DFT results

| Formula | Case | Functional | Length of the new Zn-Sb bond in the product [Å] | Length of the new C-In bond in the product [Å] |
|---|---|---|---|---|
| clean (110) face of InSb | reaction Zn(CH3)2(g) → ZnCH3* + CH3* (dissociative adsorption; ZnCH3 goes to the Sb atom and CH3 to the In atom) at two bonded surface atoms (bare In and bare Sb), 1.80 nm² supercell | r²SCAN+rVV10 | 2.52 | 2.17 |